r2SCAN gives tetragonal HfO2 (at 9 GPa) an enthalpy relative to the fluorite phase of -19.60 meV atom⁻¹.

Buckingham (force field) predicts that anatase TiO2 (at 6 GPa) has an enthalpy relative to the fluorite phase of -18.18 meV atom⁻¹.